Calculated properties

1. SnGeSSe (Pmmn, #59), (100)-oriented surface, film thickness 8.0 Å: DFT-HSE06 calculated band gap 1.3 eV
2. Al3B2P5 (Imm2, #44): TASK calculated band gap 1.3 eV
3. weissbergite (TlSbS2) (P-1, #2), (100)-oriented surface, film thickness 8.6 Å: sX-LDA calculated band gap 1.5 eV; vs observed: bulk TlSbS2 (P-1): band gap = 1.54 eV (300 K, indirect, electroabsorption)
4. Ga4NP2As (Cm, #8), (010)-oriented surface, film thickness 3.7 Å: DFT-r2SCAN calculated band gap 2.6 eV